First-principles data

According to RPBE//r²SCAN+rVV10, the reaction Hf* + 4 F* + 3 SiH4(g) → Hf vacancy + HfH3F(g) + 3 SiH3F(g) at a top Hf atom (originally bonded to 6 F) on HfF4 surface with (-111) orientation (surface area of 1.78 nm² per cell) (remark: r2SCAN+rVV10 missed its lab check on which materials etch) has an overall reaction energy per atom removed of 4.72 eV.

At the rev-vdW-DF2//r²SCAN+rVV10 level, the reaction Ga* + 3 F* + 2 HBr(g) → GaFBr2(g) + 2 HF(g) at the added Ga atom (originally bonded to 6 F) on (01-12) GaF3 with one additional GaF3 unit (surface area of 2.01 nm² per cell) (remark: r2SCAN+rVV10 missed its lab check on which materials etch) shows an overall reaction energy per atom removed of 1.10 eV.